DFT results

Within HSE06 hybrid DFT, CdHg$_{3}$Te$_{4}$ (cadmium mercury telluride) (I$\bar{4}$2m) (at 2 GPa) is found to have a calculated min. direct gap of 0.426 eV.